Computed values

PET-MAD-S 1.6 (machine-learned potential) gives Pb6S2Se3Te [C2/m] a modulus of rigidity (Hill average) of 18.46 GPa, a VRH Young's modulus of 46.84 GPa and a Poisson's ratio (Voigt–Reuss–Hill average) of 0.269.